Simulation summary

1. rhombohedral InGaSeTe (#160), freestanding sheet, 2 layers: PET-OMAD-S+D3(BJ) (machine-learned potential) cleavage energy 0.50 J m-2
2. IrNi2Au (Pmmm), (110) surface, 8.7 Å film: PBEsol magnetization M 0.33 μB/atom